ScNi6AsP3 (space group P-6m2) (uniaxial [0001] strain of +1.2%) was studied in rev-vdW-DF2, where its calculated Eg equals 0.00 eV. Within optB88-vdW, HfTi2VO8 (space group P-4m2) is found to have a calculated Eg of 0.00 eV. Within GLLB-SC, CdZn3S2Se2 (space group P3m1) is found to have a calculated Eg of 1.59 eV. Within DFT (LDA), HfTa3Si4 (space group Pm) is found to have a calculated Eg of 0.00 eV. Within GW (G0W0 from PBEsol), AlB2N3 (space group Imm2) (strained +2.25% in shear between [010] and [001]) is found to have a calculated Eg of 4.50 eV. TaMo5N6 (space group P-6m2) was studied in vdW-DF-cx, where its calculated Eg equals 0.00 eV. Within r2SCAN+rVV10, ZrTaF6 (space group I4/mmm) is found to have a calculated Eg of 0.00 eV. In experiments on unstrained MnF2 (rutile, P42/mnm), the band gap is 9.0 eV. rutile MnF2 (space group P42/mnm) (+1.2% biaxial strain in the (001) plane) was studied in HSE03 (remark: not the ground state), where its calculated Eg equals 3.49 eV. When unstrained In2Ge2O7 (C2/m) is measured, the band gap is 4.43 eV. thortveitite-type indium germanate (space group C2/m) (uniaxial [001] strain of -1.5%) was studied in HSE06@PBE, where its calculated Eg equals 3.78 eV. Within GLLB-SC, InGa2AlP4 (space group Pm) is found to have a calculated Eg of 1.94 eV. RbKCl2 (space group P4/mmm) (uniaxial [001] strain of -2.4%) was studied in GW (G0W0 from PBE), where its calculated Eg equals 7.35 eV. ScAuGe (space group P63mc) was studied in PW91, where its calculated Eg equals 0.00 eV. Within hybrid DFT (HSE06), NaCuI2 (space group R-3m) is found to have a calculated Eg of 2.99 eV. indium tantalate (InTaO4) (space group P2/c) (in the GdTaO4 lattice) was studied in DFT-PBE, where its calculated Eg equals 2.86 eV. Mn3AlC (space group Pm-3m) (uniaxial [110] strain of -0.8%) was studied in DFT-PBE, where its calculated Eg equals 0.00 eV. Within HSE06@PBE, sodium carbide (NaC) (space group I4_1/acd) (+2.25% biaxial strain in (001), no Poisson relaxation) is found to have a calculated Eg of 4.66 eV. A sheet of LiBiBr4 (+0.5% biaxial strain in its plane) was studied in hybrid DFT (HSE06), where its calculated Eg equals 3.29 eV. Within HSE06@PBE, CdSnO2 (space group P4/nmm) is found to have a calculated Eg of 1.35 eV. In the lab, unstrained SiO2 (quartz, P3121) shows a band gap of 9.0 eV (approximate). Within DFT-PBEsol, SiO2 (space group P6222) (+1% biaxial strain in the (0001) plane, other dimensions held) is found to have a calculated Eg of 5.44 eV. LiScHfZrO6 (space group I-4) was studied in RPBE, where its calculated Eg equals 2.99 eV. Within DFT-PBE, ReMoO6 (space group Pmm2) (-1.5% uniaxial strain along [010]) is found to have a calculated Eg of 0.00 eV. In experiments on NbS2Cl2 (C2/m), the band gap is 1.89 eV (single crystal, 298 K, indirect, optical absorption). NbS2Cl2 (space group C2/m) was studied in GLLB-SC, where its calculated Eg equals 2.45 eV. SnSi4Ge5 (space group Cm) (+1.6% uniaxial strain along [001]) was studied in DFT-PBEsol (remark: doubtful: the k-points may have missed a band edge, or a crossing of bands), where its calculated Eg equals 0.21 eV. Within GLLB-SC, SnGeSeTe (space group Pm) (+1.6% uniaxial strain along [010]) is found to have a calculated Eg of 0.69 eV. Within DFT (r2SCAN), Na2F (space group P-3m1) is found to have a calculated Eg of 0.00 eV. Ti2W2AlC3 (space group P3m1) (+1.5% biaxial strain in (0001), no Poisson relaxation) was studied in DFT (r2SCAN), where its calculated Eg equals 0.00 eV. GeZr2SiO8 (space group Cmm2) (Cmm2 ordering, 60% unlike pairs) was studied in r2SCANh, where its calculated Eg equals 4.07 eV. Within DFT (r2SCAN), a sheet of SnGeSe2 (remark: doubtful: it relaxed to a cell whose proportions differ from the given one's by over 8%) is found to have a calculated Eg of 1.51 eV. Zr3MoC4 (space group C2/m) (uniaxial [001] strain of +3%) was studied in DFT (r2SCAN), where its calculated Eg equals 0.00 eV. LiNi (space group Pm-3m) was studied in PW91, where its calculated Eg equals 0.00 eV. LuGaPAs (space group Pmm2) (under biaxial strain of -1.6% in the (010) plane) was studied in DFT-PBEsol (remark: doubtful: the gap is so narrow that the bands may be crossed or inverted), where its calculated Eg equals 0.07 eV. Within HSE06@PBE, AgNbS3 (space group R3c) (uniaxial [1-100] strain of +2.4%) is found to have a calculated Eg of 0.90 eV.